crystal; space group; system; theory; remark; work function φ [eV]
W3MoCr2; P4/mmm; (101) surface, 5.8 Å film; GGA-PBEsol; -; 4.3
LaYAgZn; F-43m; (110) surface, 15.5 Å film; r²SCAN; -; 3.2
(001) Pt₇Ag₄ surface; C2/m, No. 12; t_film = 13.4 Å; SG4; -; 5.4
(110) β-PbO₂ surface; P4₂/mnm, No. 136; t_film = 3.5 Å; r²SCAN; doubtful; 6.5
TiNi2CuAl2; Amm2; (010) surface, 6.3 Å film; HSE06; -; 4.5
(010) Sc₆SiSe₅ surface; C2/m, No. 12; t_film = 17.2 Å; HSE06; -; 2.8
ScZr₈; -; (001)-oriented film, thickness ≈ 9 Å, Y substituted for the outermost Sc; r²SCAN; -; 3.7
(112̄0) Cr₂GaC surface; R3̄m, No. 166; t_film = 7.1 Å; HSE12; doubtful; 4.1
MgPd2Cu; Fm-3m; (110) surface, 6.4 Å film; GGA-PBEsol; -; 4.5
Rh2NiSn; Fm-3m; (110) surface, 4.3 Å film; PBEsol+SOC; -; 4.7
Hf2ZrNi; P4/mmm; (110) surface, 6.7 Å film; WC; -; 3.4
Zn₂In₂S₅; -; 2D form; r²SCAN; doubtful; 7.2
(110) Ce₂Ru₂Al surface; Cmce, No. 64; t_film = 10.1 Å; r²SCAN; -; 3.2
(110) CaAuAgIn surface; F4̄3m, No. 216; t_film = 7.3 Å; SG4; -; 3.4
AuSn5Sb4; I4/mmm; (100) surface, 4.2 Å film; GGA-PBEsol; -; 4.5
Y2ScIn2; P4/mbm; (100) surface, 15.6 Å film; LDA; -; 3.6